crystal; symmetry; system; method; calculated band gap [eV]; expt.
ordered RbLi₂P₀.₅Sb₀.₅; Pmm2; on the lattice of Cs2Li4PSb; GW (G0W0@r2SCAN); 1.38; -
Y₃Sc₂GaN₆; Cmmm; on the lattice of Y3Sc2InN6; B3PW91; 1.55; -
MgCd₂F₆; P-31m; -; DD-RSH-CAM; 9.63; -
wurtzite cadmium monoxide; -; +1% uniaxial strain along [1-100]; AM05; 0.00; unstrained CdO (Fm-3m): optical gap = 2.3 eV (direct)
Ti₄Mo₃Cu; Pmmm; -; GGA-PBEsol; 0.00; -
CuLuSe₂; P3m1; on the lattice of CuGaSe2; DFT-LDA; 0.21; -
Ba₂PdPtH₈; C2/m; -; HSE; 2.97; -
MgZrIrGa; F-43m; -; HSEsol; 1.42; -
NiAuPb₂; P-3m1; -; SCAN; 0.00; -
CaAl2Cu4; I4/mmm; -; r2SCAN+D4; 0.00; -
Al4P3As; R3m; at 4 GPa; HSE; 1.92; -
NaSnGaF₆; P3; on the lattice of InSnGaF6; ωB97X; 9.92; -
Al₂B₂As₃P; Pm; -; DFT-LDA; 0.19; -
In₂Bi₂Se₅; P-3m1; -4.5% biaxial strain in the (0001) plane, other dimensions held; rVV10; 0.00; -
Y2Sc3In2N7; R3m; -; rVV10; 0.70; -
CuAl₃Sb₂Te₂; P-4m2; -; r²SCAN; 1.19; -
FrCs₄HBr₄; I4/m; -; DD-r2SCANH+SOC; 5.54; -
TiZnGe; P-6m2; -; HSEsol; 0.00; -
HfZrPd4; F-43m; -; GGA-PBEsol; 0.00; -
InAl₂NP₂; I-4m2; +0.75% shear strain between [100] and [001]; B3LYP; 1.55; -
Ba₃SrTa₂O₉; P-3m1; +2% biaxial strain in the (0001) plane, other dimensions held; HSE12s; 5.05; -
ordered ZnS₀.₅Te₀.₅; P3m1; +3% uniaxial strain along [0001]; HSE; 1.08; unstrained ZnS0.5Te0.5 (alloy): band gap = 2.36 eV
SrScInSnO₆; R3; -; HSE; 4.17; -
ordered BeSn₀.₅Ge₀.₅P₂; I-4; -1.5% biaxial strain in the (001) plane; DD-RSH-CAM; 1.57; -